First-principles data

Within r²SCAN-D4//ωB97X-D3(BJ), the gas-phase ion-pair formation e⁻ + Sn(tBu)(NMe2)2 → Sn(tBu)(NMe2)⁺ + NMe2⁻ + e⁻ (remark: not checked against measurements) is found to have a thermochemical threshold at 0 K of 7.52 eV. the Ru/o-Hf₀.₅Zr₀.₅O₂/Ru stack in short circuit ((111)-oriented Pca2_1 film, (0001)-oriented metal) (6 cation planes thick, ordered alloy, hcp Ru strained to fit the film, abrupt single-domain model, polarization counted from cubic fluorite, polarized from bottom to top, with one O vacancy just under cation plane 2 from the bottom (by its place in the cubic fluorite), on a site that is fourfold in the bulk, one per 45 Å², neutral cell) was studied in r²SCAN+rVV10 (remark: not checked against measurements), where its uncorrected E_vac relative to O₂ at 0 K equals 6.25 eV, its number of electrons donated by the defect to the bottom electrode's own atoms (Bader analysis) equals 0.44 and its Bader electron transfer from the defect to the top electrode atoms equals 0.14. A Be-for-Hf substitution in m-HfO₂ (net spin 0 μB at charge 0 and 1 μB at charge -1, in a metastable form at charge -1) was studied in HISS (remark: it has rearranged away from the named sites; the same atoms are lower as another defect; a lower electronic state was found; one charge is never the lowest (negative U); the carrier changes its orbital on the way; one vibration describes it poorly; such barriers missed their lab check, and real ones can be far lower), where its Marcus barrier for conduction-band electron capture by the 0 charge state equals 0.00 eV. Within r²SCAN-D4//ωB97X-D3(BJ), H atom loss from gaseous As(O)H₂ to form As(O)H (remark: not checked against measurements) is found to have a BDE(0 K) of 1.85 eV. the aqueous cleavage of the In-O bond of [In(OH)3-OSi(OH)3]⁻ (a cluster model of a silicate of In) by F⁻ (3 further explicit waters, etchant at 1 mol/L, a path on which the metal first binds the new group) was studied in PBE0-D3(BJ)/SMD//B3LYP-D4 (remark: this method missed its lab check; continuum solvation is poor at so high a charge; includes the metal's uptake of water; the metal may hold too few waters; forms with a further bridge, which can be much lower, were left out), where its ΔG of the product complex vs. separated reactants (25 °C) equals 21.2 kJ mol⁻¹. missing O atom near the interface of amorphous HfO₂ with amorphous InGa₃Zn₂O₈ (5.0 Å into the amorphous InGa3Zn2O8 from interface 2, at a site bonded to 2 Ga + 1 In, Fermi level at the VBM of amorphous InGa3Zn2O8, against O2 molecules) was studied in r2SCAN meta-GGA (remark: one site in one model; includes a wider rearrangement of the stack; not checked against measurements), where its ΔE_f, charge state +1 equals 2.90 eV. Within LAK on r²SCAN geometries, a Zn atom (bonded to 4 O; 3.63 Å from the defect) at an O vacancy holding one H (charge -1; as H on metal; the missing O was bonded to 4 Zn; nearest metals Zn at 1.9 Å, Zn at 2.1 Å, Zn at 2.1 Å, Zn at 2.8 Å and Zn at 3.0 Å) in amorphous In-Ga-Zn oxide (In:Ga:Zn = 1:1:4) (remark: such values missed their lab check; a learned potential made the glass; it may ionize in a larger cell; metals trap two of the electrons, and in HSE06 such forms are almost never as stable as charge +1) is found to have a ⁶⁷Zn quadrupole coupling C_Q (eQV_zz/h) of 10.1 MHz. an adlayer of chd on Al-terminated RuAl(100) (1.07 nm² cell, chd: 1,3-cyclohexadiene) was studied in rev-vdW-DF2 (remark: at best metastable in rev-vdW-DF2; a forced packing, past saturation), where its WF at 4.7 per nm² equals 4.55 eV and its average QTAIM (Bader) charge per adsorbate at 4.7 nm⁻² equals -1.48 e. the bond scission of adsorbed NCCN that gives CCN* and N* on ruthenium (0001) was studied in RPBE//rev-vdW-DF2 (remark: not checked against measurements), where its reaction energy at infinite separation of the adsorbed species equals -1.38 eV. conversion of the ring species cyclo[C(CC)CHCHCHCHCH]* to cyclo[C(CC)CCHCHCHCH]* with release of H* onto Mo(111) was studied in harmonic transition-state theory on optB88-vdW//rev-vdW-DF2 (remark: the same calculation in rev-vdW-DF2 missed its lab check on barriers), where its log10 of the forward rate constant in s⁻¹ at 200 °C equals 7.5, its log10 of the forward rate constant in s⁻¹ at 300 °C equals 8.5 and its log10 of the forward rate constant in s⁻¹ at 400 °C equals 9.3. Within harmonic transition-state theory on RPBE//rev-vdW-DF2, C₂H₆(a) → C₂H₅(a) + H(a) on TiN(100)-N/Ti (remark: the reactant is unbound in this method, so this means little) is found to have a log10 of the forward rate constant in s⁻¹ at 200 °C of -5.6, a log10 of the forward rate constant in s⁻¹ at 300 °C of -2.7 and a log10 of the forward rate constant in s⁻¹ at 400 °C of -0.6. Within transition-state theory on HSE06-D3(BJ)//r²SCAN+rVV10, tricarbonyl(trimethylenemethane)ruthenium adsorbed on a full inhibitor layer of acetylacetone (enol) (bound by Hacac + OH* → C5H7O2* + H2O; 2.8 per nm²) on model native oxide of Cu: Cu₂O(100), bridging OH coverage 5.6 per nm² (1.43 nm² cell, gas at 10 Pa) (remark: not checked against measurements; with estimated vibrations) is found to have a log₁₀ of the equilibrium fractional surface coverage of the undissociated molecule at 250 °C, reactions excluded of -10.2. Within r²SCAN+rVV10, rearranged F-containing amorphous Al₂O₃ after adsorption of 5.4 HF/nm² (1.11 nm² cell) (remark: a rebuilt layer, which a real surface needn't reach; one patch of a glass that a learned potential made) is found to have a mean net atomic charge (Bader) before modification, surface O that gains 1 added H neighbours of -1.72 e, a mean Bader charge of surface O bonded to 1 added H, after modification of -1.53 e, a d_bb(O–Al), mean over intact back bonds, before modification, surface O bonded to 1 added H of 1.792 Å and a mean bond distance from surface O carrying 1 added H to its back-bonded Al neighbours, intact bonds, after modification of 1.819 Å. A surface Si atom (bonded to 4 O; 4.3 Å below the surface's top heavy atom; one of 4 alike) of α-cristobalite SiO₂(101) with OSiMe3 and OH coverages of 2.4 and 2.4 nm⁻² was studied in r²SCAN on r²SCAN+rVV10 geometries (remark: one of several forms of this termination), where its Si Bader charge (ground state) equals 3.23 e, its net Bader charge of the core-ionized silicon atom, core-hole charge included equals 3.51 e and its difference between the highest and lowest initial-state Si 2p3/2 shifts of like atoms equals 0.10 eV. The reaction Si-O + H2O → Si-OH + H-O of one molecule with one Si-O bond in amorphous Y2Si2O7 (at one 1.57 Å bond picked for a low transition state, with the attacked Si bonded to 4 O, and the leaving O to 1 Si and 1 Y at an angle of 139° to the bond) was studied in PBE0-D3(BJ) on r²SCAN+rVV10 geometries (remark: the same calculation in r2SCAN+rVV10 missed its lab check on reaction energies; a learned potential made the glass; other bonds change too; the search is unsure in glasses with a metal; the attacked bond doesn't fully break; includes a lasting rearrangement of the glass), where its net reaction energy E_rxn (reference: molecule in vacuum and empty glass matrix, negative values favorable) equals -0.49 eV. the midpoint of the γ-line for 1/6[11-2] slip on (111) in a disordered fcc Ag₀.₇₅Au₀.₂₅ solid solution (without segregation) was studied in PBEsol on r²SCAN geometries (remark: not checked against measurements), where its γ_GSF equals 120 mJ/m². Within HSE06 on r²SCAN geometries, an O atom (bonded to 1 In, 1 Ga and 2 Zn at 1.85 to 2.11 Å) in amorphous In-Ga-Zn oxide (In:Ga:Zn = 3:1:2) (defect-free, quenched sample 4) (remark: such values missed their lab check; a learned potential made the glass) is found to have a nuclear quadrupole coupling constant C_Q of ¹⁷O of 2.79 MHz. Within HSE06 + Boltzmann transport with a constant mean free path, Pd3TlH [Pm-3m] (r2SCAN structure) (remark: the same calculation in r2SCAN missed its lab check; the mean Hall coefficient's sign depends on the scattering that is assumed) is found to have a 295 K Hall concentration (unsigned, from the mean Hall coefficient) of 17.0 ×10²² cm⁻³ and a Hall-effect mobility at 295 K per nm of carrier mean free path of 0.0777 cm²/(V s). gaseous InH2(OMe)⁻ (doublet, anion of: dihydrido(methoxo)indium) was studied in ωB97X-D3(BJ), where its length of the shortest bond between central In and ligand H equals 1.782 Å, its max. central atom-ligand distance d(In-H) equals 1.794 Å, its d(In–O) equals 2.096 Å, its θ(H–In–H) equals 115 degrees and its angle subtended at In by H and O equals 104 degrees. Within transition-state theory on r²SCAN+rVV10, the reaction [C6H4N3]* + MoCl5 → Cl* + [C6H4N3]MoCl4 at a full inhibitor layer of benzotriazole (bound by benzotriazole + NH2* → C6H4N3* + NH3; 3.4 per nm²) on amorphous Si₃N₄, surface groups: 4.3 NH₂/nm² + 4.3 NH/nm² (1.16 nm² cell, gas at 10 Pa) (remark: not checked against measurements; from a constrained structure, not a true saddle; its edge-sharing tetrahedra may be unusually reactive; one patch of a glass that a learned potential made; the slab has a lower form; with estimated vibrations) is found to have a k_B T² d ln k/dT for the reaction from the adsorbed state at 400 °C of 1.20 eV, a log10 of the prefactor of the reaction from the adsorbed state in s⁻¹ at 400 °C of 10.7, a log10(k/s⁻¹) from the adsorbed state at 400 °C of 1.7, a log10 of the rate constant of the reverse reaction in s⁻¹ at 400 °C of 6.9 and a log10 of the reaction probability at 400 °C of -10.5. Within RPBE on r²SCAN+rVV10 geometries, Cu single atom on defective free-standing 1H-MoS₂ monolayer with one missing Mo atom (remark: the same calculation in r2SCAN+rVV10 missed its lab check) is found to have a depth of the deepest binding site below the free-atom energy (positive if bound) of 3.99 eV and an energy at the global minimum site vs. adatom on the pristine sheet of -3.21 eV. Within r2SCAN meta-GGA, CaZn₂Ge₂ [I4/mmm] (r2SCAN structure) is found to have an a-axis ρ₀λ figure of merit in the constant-mean-free-path approximation of 22.5 ×10⁻¹⁶ Ω m², a c-axis ρ₀λ figure of merit in the constant-mean-free-path approximation of 27.2 ×10⁻¹⁶ Ω m² and a resistivity times electron mean free path (same λ for all states, from the directional mean of the conductivity) of 23.9 ×10⁻¹⁶ Ω m². Within GGA-PBEsol, the Σ67 (337)[1-10] symmetric tilt grain boundary in diamond-cubic Si (remark: not checked against measurements; a lower structure may exist; may depend on the cell's size) is found to have a grain-boundary energy, γ_GB of 0.532 J m⁻². a Si dangling-bond center (•Si≡N3) with its Si replaced by B near the interface between SiO₂ and the underlying Si₃N₄ (6.8 Å into the amorphous Si3N4 from interface 1) was studied in r2SCAN meta-GGA (remark: one site in one model; a metastable level in HSE06; the same calculation in HSE06 missed its lab check), where its (0/-1) charge transition level above the VBM of amorphous Si₃N₄ equals 2.71 eV and its (-1/-2) charge transition level above the VBM of amorphous Si₃N₄ equals 1.96 eV.